Simulation summary

With r2SCAN+rVV10, we obtain for a surface Mo atom (bonded to H and 10 Mo, and to S of the adsorbate; 0.1 Å above the adsorbate-free surface's top heavy atom) beside the adsorbed product of the step EtSH → SEt* + H* (EtSH dissociates at a bond to H) on bare Mo(110) (coverage 0.89 per nm²) (remark: the product may have lower forms) a bond length d(Mo-H) of 1.91 Å, a d_min(Mo–Mo) of 2.70 Å, a d_max(Mo–Mo) of 3.16 Å and a length of the Mo-S bond to the adsorbed species of 2.47 Å.